{"formula": "Zr5Sn3B", "sg": "P63/mcm", "case": "(21-30) surface", "xc": "r2SCAN+rVV10", "workfunction [eV]": 4.39}
{"formula": "(110) L12 Ni3Ge surface", "sg": "Pm-3m", "xc": "DFT (r2SCAN)", "workfunction [eV]": 4.69}
{"formula": "monoclinic Ra3RuO6 (radium ruthenium oxide)", "sg": "C2/m", "case": "(11-3) surface", "xc": "DFT (r2SCAN)", "workfunction [eV]": 4.45}
{"formula": "Cr3Si", "sg": "Pm-3n", "case": "(221) surface, no spin", "xc": "DFT-PBEsol", "workfunction [eV]": 4.38, "measured": "Cr3Si (phase not stated): work function = 3.23 eV (1400 K, thermionic emission)"}
{"formula": "(0001) hexagonal intermetallic Ti5Ga4 surface", "sg": "P63/mcm", "xc": "DFT (r2SCAN)", "workfunction [eV]": 3.86}
{"formula": "La3ThH8", "sg": "Pm-3m", "case": "(111) surface", "xc": "DFT (r2SCAN)", "workfunction [eV]": 2.48}
{"formula": "monoclinic ReN2 (rhenium nitride)", "sg": "P21/c", "case": "(12-1) surface", "xc": "DFT (r2SCAN)", "workfunction [eV]": 5.08}
{"formula": "orthorhombic MoIrSi (molybdenum iridium silicide)", "sg": "Pnma", "case": "(112) surface", "xc": "DFT (r2SCAN)", "workfunction [eV]": 4.78}